First-principles data

We ran HSE06 hybrid DFT on Rh₆SbTa (No. 123) (1/1 superlattice) and found that its calculated bandgap energy is 0.0 eV. We ran PET-MAD-S 1.6 (machine-learned potential) on titanium vanadium boride (TiVB₂) (No. 11) (4/4 superlattice) and found that its Hill shear modulus is 185.8 GPa, its VRH-averaged elastic modulus E is 423.5 GPa, its Poisson's ratio (Voigt–Reuss–Hill average) is 0.140, its vL (polycrystal) is 9.328 km s⁻¹, its isotropic aggregate VS is 6.037 km s⁻¹ and its elastic-constant Debye temperature TD is 921.3 K. When the Y-Pt-Zn compound Y₃PtZn₂ (No. 123) is calculated with r2SCAN meta-GGA, the calculated bandgap energy is 0.0 eV. We ran WC on La2CoNi (P-3m1) (1 + 1 superlattice) (remark: doubtful: it includes the strain energy of another functional's geometry) and found that its enthalpy of formation is 0.0 eV per atom. When Al₂CLu₆O (No. 123) (1/1 superlattice) is calculated with DFT (PBEsol), the D(E) averaged from about 0.4 eV below to about 0.4 eV above EF is 0.441 states/eV per atom, the Hill shear modulus is 71.99 GPa, the VRH-averaged elastic modulus E is 172.9 GPa, the Poisson's ratio (Voigt–Reuss–Hill average) is 0.201, the vL (polycrystal) is 4.489 km s⁻¹ and the isotropic aggregate VS is 2.746 km s⁻¹. We ran r2SCAN+SOC on YLuGe2 (Pbcm) (2 + 2 superlattice) and found that its D(E) averaged from about 0.4 eV below to about 0.4 eV above EF is 0.443 states/eV per atom. We ran DFT (PBEsol) on cadmium gallium oxide (Cd₂Ga₂O₅) (No. 160) and found that its atomic volume is 13 Å^3/atom. When tantalum tungsten arsenide (TaWAs₂) (No. 26) (1/1 superlattice) is calculated with DFT-LDA, the D(E) averaged from about 0.4 eV below to about 0.4 eV above EF is 0.420 states/eV per atom. We ran r2SCAN+SOC on Cu3Ti (Pmmn) and found that its D(E) averaged from about 0.4 eV below to about 0.4 eV above EF is 0.558 states/eV per atom. When strontium yttrium hydride (SrY₂H₈) (No. 123) is calculated with rSCAN, the calculated bandgap energy is 0.0 eV. When cerium silver gold germanide (Ce₂AgAuGe₂) (No. 156) (1/1 superlattice) is calculated with PET-OMat-S (machine-learned potential), the elastic-constant Debye temperature TD is 239.4 K. When the Ta-Nb-Cr-Co compound TaNbCr₃Co (No. 10) (1/1 superlattice) is calculated with DFT-LDA, the net magnetization is 0.0 μB/atom. When tantalum titanium silicide (TaTiSi₄) (No. 13) (2/2 superlattice) is calculated with DFT (PBEsol), the D(E) averaged from about 0.4 eV below to about 0.4 eV above EF is 0.286 states/eV per atom, the Hill shear modulus is 129.0 GPa, the VRH-averaged elastic modulus E is 310.4 GPa, the Poisson's ratio (Voigt–Reuss–Hill average) is 0.203, the vL (polycrystal) is 7.173 km s⁻¹ and the isotropic aggregate VS is 4.380 km s⁻¹. We ran MS2 on the Cr-Mn-Al compound Cr₂Mn₃Al (No. 123) and found that its D(E) averaged from about 0.4 eV below to about 0.4 eV above EF is 0.537 states/eV per atom. When the Co-Pt compound Co₃Pt (No. 123) is calculated with DFT (PBEsol), the vL (polycrystal) is 5.549 km s⁻¹, the isotropic aggregate VS is 3.003 km s⁻¹ and the elastic-constant Debye temperature TD is 439.0 K. We ran DFT-LDA on HfTiInAl (P4mm) and found that its D(E) averaged from about 0.4 eV below to about 0.4 eV above EF is 0.786 states/eV per atom. We ran DFT (PBEsol) on O₈Si₂SnZr (No. 82) (1/1 superlattice) and found that its enthalpy of formation is -2.7 eV per atom. We ran G0W0+BSE on ordered Si₀.₅Ge₀.₅S₂ (No. 7) (2/2 superlattice) and found that its binding energy of the first direct exciton is 0.684 eV, its EX (lowest bright state) is 3.916 eV and its n(589 nm) with excitonic effects is 2.396. When a two-dimensional (2D) nanosheet of STeW (bilayer, parallel stacking, S over Te) is calculated with rev-vdW-DF2 (remark: doubtful), the E_vac − E_VBM is 3.4 eV. When the Hf-Li-Au-Hg compound HfLi₂Au₂Hg (No. 8) is calculated with DFT (PBEsol), the D(E) averaged from about 0.4 eV below to about 0.4 eV above EF is 0.379 states/eV per atom. We ran HSE06+D3(BJ) on ordered Ta₀.₅Nb₀.₅S₂ (No. 160) (1/1 superlattice) and found that its bulk elastic modulus is 65 GPa. We ran PET-MAD-S 1.6 (machine-learned potential) on calcium tin selenide (CaSn₂Se₃) (No. 164) and found that its bulk elastic modulus is 52 GPa. We ran MACE-MPA-0 (machine-learned potential) on the Ca-Pd-Al compound CaPd₂Al (No. 59) and found that its enthalpy of formation is -0.8 eV per atom. When the Hf-V-Fe-Ni compound HfVFeNi (No. 99) is calculated with PET-OMat-S (machine-learned potential), the Hill shear modulus is 50.52 GPa, the VRH-averaged elastic modulus E is 137.8 GPa, the C11 is 235.2 GPa, the C12 is 129.3 GPa, the C13 is 130.4 GPa and the C33 is 271.1 GPa.